freestanding (111)-oriented monoclinic Hf0.5Zr0.5O2 (P21/c) thin film with a thickness of 6 cation layers, Hf and Zr in alternate planes, bare, 2 Y on Hf sites and 1 O vacancy per 49 Å² cell, dopants in the outermost cation layer by one-shot HSE06 on r2SCAN+rVV10 orbitals and geometries (remark: the same calculation in r2SCAN+rVV10 missed its lab check) → Y segregation energy relative to the slab centre (negative if favourable) -0.936 eV per Y
a free-standing (111) film of 6 cation layers cut from monoclinic (P21/c) HfO2, bare, doped with 2 Y for Hf and 1 O vacancy per 49 Å² cell, dopants in the outermost cation layer by LDA on r2SCAN+rVV10 geometries (remark: the same calculation in r2SCAN+rVV10 missed its lab check) → Y segregation energy relative to the slab centre (negative if favourable) -0.969 eV per Y